Calculated properties

When TiCoZnSb2 in Pm is calculated with r2SCAN+rVV10, the density is 6.93 g/cm³, the energy above competing phases is 46 meV/atom, the cohesive energy is 3.81 eV/atom and the states at Fermi level is 0.08 per eV per atom.
When Mn5PtAs2 in P21/c is calculated with r2SCAN+rVV10, the density is 7.95 g/cm³, the energy above competing phases is 132 meV/atom, the cohesive energy is 4.03 eV/atom and the states at Fermi level is 0.39 per eV per atom.
We ran r2SCAN+U on triclinic Na7TaMo4Tc3O24 in P1, No. 1 and found that its density is 5.20 g/cm³.
When rhombohedral iridium zinc carbide IrZn4C3 in R-3m, No. 166 is calculated with r2SCAN meta-GGA, the theoretical band gap is 0.0 eV.
When cubic W-Mo compound WMo in Fd-3m, No. 227 is calculated with r2SCAN meta-GGA, the density is 14.72 g/cm³, the energy above competing phases is 7 meV/atom, the cohesive energy is 6.80 eV/atom and the states at Fermi level is 0.51 per eV per atom.
We ran HSE06 hybrid DFT on monoclinic thallium indium sulfide TlIn3S5 in P21/m, No. 11 and found that its theoretical band gap is 2.2 eV.
We ran r2SCAN+rVV10 on monoclinic magnesium scandium telluride Mg2Sc2Te5 in C2/m, No. 12 and found that its magnetic moment is 0.0 μB/atom.
When monoclinic SbBr in P21/m, No. 11 is calculated with r2SCAN+rVV10, the density is 5.06 g/cm³, the energy above competing phases is 44 meV/atom and the cohesive energy is 2.54 eV/atom.
When monoclinic Hg2ZnSe2I2 in C2, No. 5 is calculated with r2SCAN meta-GGA, the formation energy is -0.5 eV/atom.
When the (10-17) surface plane of rhombohedral lithium manganese fluoride LiMnF3 in R3c, No. 161 is calculated with r2SCAN+U, the surface energy is 0.7 J/m2.
When rhombohedral Li6ZnV3O3H6F23 in R3, No. 146 is calculated with HSE06 hybrid DFT, the theoretical least direct gap is 5.81 eV, the density is 1.15 g/cm³ and the energy above competing phases is 36 meV/atom.
We ran r2SCAN meta-GGA on Zr4PtSi4 in Amm2 and found that its density is 7.19 g/cm³, its energy above competing phases is 10 meV/atom, its cohesive energy is 6.29 eV/atom and its states at Fermi level is 0.52 per eV per atom.